Simulation summary

LaTaSi3 (11-20) in P6_3/mmc, #194, 12.4 Å thin film by hybrid DFT (HSE06) => WF 4.4 eV
Sc3Se in Cmcm, (001) surface, 8.5 Å film by DFT (PBEsol) => WF 3.2 eV
BaPtGe3 (100) in I4mm, #107, 9.1 Å thin film by BEEF-vdW => WF 3.9 eV
Co4Ni in I4/m, (110) surface, 3.9 Å film by PBEsol+SOC => WF 4.4 eV
GdCo2B2, (101) slab, thickness ≈ 10 Å, Fe substituted for the outermost Co by DFT (r2SCAN) => WF 4.8 eV
MgSc5N6 (010) in C2/m, #12, 4.7 Å thin film by DFT (PBEsol) => WF 3.8 eV
ZrAg4 (001) in Immm, #71, 7.3 Å thin film by vdW-DF-cx => WF 3.3 eV
LaNiAl4Ge2 (10-10) in R-3m, #166, 5.9 Å thin film by DFT (r2SCAN) => WF 4.1 eV